Calculated properties

With LAK on r2SCAN geometries, we obtain for a Zn atom (bonded to 4 O; 3.69 Å from the defect) at an O vacancy holding one H (charge +1; as H on metal; the missing O was bonded to 3 In and 1 Zn; nearest metals In at 2.1 Å, In at 2.1 Å, In at 2.5 Å, Zn at 2.7 Å and Ga at 3.1 Å) in a-InGaZnO4 model prepared by cooling at 3 K/ps (remark: such values missed their lab check; a learned potential made the glass) a ⁶⁷Zn quadrupolar coupling constant C_Q of 18.8 MHz.